Computed values

[GGA-PBEsol] tin(II) oxide, indium dopant on a tin site (InSn) in a sheet, x_In = 12.5%: thickness excluding van der Waals radii = 2.387 Å, average distance from the impurity site to the 4 nearest atoms = 2.219 Å, per-atom area change ΔA/A_0 = 1.150 %
[GGA-PBE] MoTe2, Sb substituting for Te in a sheet, 7.14% Sb: thickness excluding van der Waals radii = 3.806 Å, average distance from the impurity site to the 3 nearest atoms = 2.788 Å, per-atom area change ΔA/A_0 = -0.898 %
[GGA-PBEsol] Cr3AlO4Cl4, neutral O vacancy (next to 4 Cr) in a sheet, 24-atom cell: thickness excluding van der Waals radii = 5.032 Å, average outward breathing displacement of the defect's nearest neighbours = -0.013 Å, maximum change in position of a host atom = 0.080 Å
[r²SCAN] WSSe, neutral Se vacancy in a sheet, 36-atom cell: thickness excluding van der Waals radii = 3.393 Å, average outward breathing displacement of the defect's nearest neighbours = -0.044 Å, maximum change in position of a host atom = 0.145 Å
[LDA] Bi3 Sb3 Se4 Te5, neutral selenium-on-tellurium antisite defect (SeTe) (site 5 of 5) in a sheet, supercell size: 30 atoms: thickness excluding van der Waals radii = 7.219 Å, average outward breathing displacement of the defect's nearest neighbours = -0.025 Å, maximum change in position of a host atom = 0.049 Å
[PBE+D3(BJ)] gamma-HAlO2 in Cmc21, 2D sheet, 3 monolayers: thickness excluding van der Waals radii = 17.25 Å, average layer spacing d_avg = 5.968 Å
[PBE+D3(BJ)] I1 P1 Pt1 in P3m1, 2D sheet, 2 monolayers (remark: doubtful): thickness excluding van der Waals radii = 8.423 Å
[r2SCAN+D3(BJ)] F2 H4 N2 Sn1 in C2/m, 2D sheet, 1L: thickness excluding van der Waals radii = 4.164 Å, cell parameter a = 3.277 Å, b = 10.36 Å
[GGA-PBEsol] S1 Se1 Ti1, neutral selenium vacancy (VSe) in a sheet, supercell size: 36 atoms: thickness excluding van der Waals radii = 3.153 Å, average outward breathing displacement of the defect's nearest neighbours = 0.331 Å, maximum change in position of a host atom = 0.335 Å
[r²SCAN] ZrPI, Te substituting for I in a sheet, 11.1% Te: thickness excluding van der Waals radii = 3.304 Å, average distance from the impurity site to the 3 nearest atoms = 2.976 Å, per-atom area change ΔA/A_0 = -1.045 %
[GGA-PBE] ordered PtSe1.5Te0.5, neutral tellurium-on-platinum antisite defect (TePt) (next to 3 Se and 3 Te) in a sheet, supercell size: 24 atoms: thickness excluding van der Waals radii = 9.247 Å, average outward breathing displacement of the defect's nearest neighbours = 0.261 Å, maximum change in position of a host atom = 0.382 Å
[GGA-PBEsol] ordered InSe0.5S0.5, antimony dopant on a sulfur site (SbS) in a sheet, x_Sb = 11.1%: thickness excluding van der Waals radii = 5.616 Å, average distance from the impurity site to the 3 nearest atoms = 2.748 Å, per-atom area change ΔA/A_0 = 2.434 %
[GGA-PBEsol] Mo3SeS5, Br substituting for S (site 1 of 3) in a sheet, 20% Br: thickness excluding van der Waals radii = 3.441 Å, average distance from the impurity site to the 3 nearest atoms = 2.642 Å, per-atom area change ΔA/A_0 = 0.621 %
[GGA-PBE] ordered Sb2Se0.5Te2.5, neutral selenium-on-tellurium antisite defect (SeTe) (site 2 of 3) in a sheet, supercell size: 20 atoms: thickness excluding van der Waals radii = 7.407 Å, average outward breathing displacement of the defect's nearest neighbours = -0.025 Å, maximum change in position of a host atom = 0.059 Å
[GGA-PBE] gallium monosulfide, neutral gallium vacancy (VGa) in a sheet, supercell size: 36 atoms: thickness excluding van der Waals radii = 4.705 Å, average outward breathing displacement of the defect's nearest neighbours = 0.117 Å, maximum change in position of a host atom = 0.797 Å
[GGA-PBE] BiSbSeTe2, neutral Bi vacancy (next to 4 Se and 2 Te) in a sheet, 20-atom cell: thickness excluding van der Waals radii = 7.509 Å, average outward breathing displacement of the defect's nearest neighbours = -0.066 Å, maximum change in position of a host atom = 0.765 Å
[LDA] Sb2 Se2 Te1, silicon dopant on an antimony site (SiSb) (next to 6 Se) in a sheet, -1.6% in-plane biaxial strain, 25% Si doping: thickness excluding van der Waals radii = 6.759 Å, average distance from the impurity site to the 6 nearest atoms = 2.658 Å, per-atom area change ΔA/A_0 = 0.000 %
[r2SCAN+D3(BJ)] CdCl2 in P-4m2, sheet, 2 layers (remark: doubtful: the cell may not be fully relaxed): thickness excluding van der Waals radii = 8.293 Å, average layer spacing d_avg = 5.345 Å
[r²SCAN] ordered In0.5Ga0.5Se, neutral selenium vacancy (VSe) (next to 1 Ga and 2 In) in a sheet, supercell size: 48 atoms: thickness excluding van der Waals radii = 3.775 Å, average outward breathing displacement of the defect's nearest neighbours = -0.104 Å, maximum change in position of a host atom = 0.520 Å
[GGA-PBEsol] MoSSe, As substituting for S in a sheet, 25% As: thickness excluding van der Waals radii = 3.494 Å, average distance from the impurity site to the 3 nearest atoms = 2.576 Å, per-atom area change ΔA/A_0 = 0.390 %
[GGA-PBEsol] Ga2SeS, neutral Se vacancy in a sheet, 32-atom cell: thickness excluding van der Waals radii = 4.948 Å, average outward breathing displacement of the defect's nearest neighbours = -0.276 Å, maximum change in position of a host atom = 0.376 Å
[r²SCAN] Bi2InSbS2Te4, neutral Bi-on-S antisite (next to 3 Bi, 2 In and 1 Sb) in a sheet, 20-atom cell: thickness excluding van der Waals radii = 7.290 Å, average outward breathing displacement of the defect's nearest neighbours = 0.128 Å, maximum change in position of a host atom = 0.377 Å
[r²SCAN] Nb1 Se4 W1, bismuth dopant on a niobium site (BiNb) in a sheet, x_Bi = 16.7%: thickness excluding van der Waals radii = 3.410 Å, average distance from the impurity site to the 6 nearest atoms = 2.822 Å, per-atom area change ΔA/A_0 = 2.200 %
[GGA-PBEsol] vanadium oxymonochloride, sulfur dopant on a chlorine site (S_Cl) in a sheet, x_S = 25%: thickness excluding van der Waals radii = 5.114 Å, average distance from the impurity site to the 2 nearest atoms = 2.201 Å, per-atom area change ΔA/A_0 = -2.782 %
[LDA] Cd1 H2 O2, phosphorus dopant on an oxygen site (PO) in a sheet, x_P = 12.5%: thickness excluding van der Waals radii = 5.057 Å, average distance from the dopant site to its nearest neighbor = 1.430 Å, per-atom area change ΔA/A_0 = 2.503 %
[GGA-PBEsol] Bi1 S1 Sb1 Te2, neutral antimony-on-tellurium antisite defect (SbTe) (next to 1 Bi and 2 Sb) in a sheet, supercell size: 20 atoms: thickness excluding van der Waals radii = 6.930 Å, average outward breathing displacement of the defect's nearest neighbours = -0.077 Å, maximum change in position of a host atom = 0.175 Å
[GGA-PBEsol] TiPtSe3Te, As substituting for Te in a sheet, 12.5% As: thickness excluding van der Waals radii = 3.505 Å, average distance from the impurity site to the 3 nearest atoms = 2.622 Å, per-atom area change ΔA/A_0 = -0.948 %
[PBE+D3(BJ)] Ca1 H2 O2 in P-3m1, 2D sheet, 1L: thickness excluding van der Waals radii = 4.227 Å, cell parameter a = 3.605 Å
[GGA-PBEsol] Hf1 S2 Ta1 Te2, neutral hafnium vacancy (VHf) in a sheet, supercell size: 36 atoms: thickness excluding van der Waals radii = 3.885 Å, average outward breathing displacement of the defect's nearest neighbours = -0.112 Å, maximum change in position of a host atom = 0.245 Å
[PBE+D3(BJ)] Mo2 Re1 S3 Se3 in Cm, 2D sheet, 2 monolayers: thickness excluding van der Waals radii = 9.690 Å, average layer spacing d_avg = 6.232 Å
[r²SCAN] Bi1 Sb2 Sc1 Te6, neutral tellurium vacancy (VTe) (site 2 of 6) in a sheet, supercell size: 20 atoms: thickness excluding van der Waals radii = 7.314 Å, average outward breathing displacement of the defect's nearest neighbours = -0.016 Å, maximum change in position of a host atom = 0.279 Å
[GGA-PBEsol] ordered Hf0.5Ti0.5SSe, bromine dopant on a sulfur site (BrS) in a sheet, -1.6% in-plane biaxial strain, 8.33% Br doping: thickness excluding van der Waals radii = 3.282 Å, average distance from the impurity site to the 3 nearest atoms = 2.733 Å, per-atom area change ΔA/A_0 = 0.000 %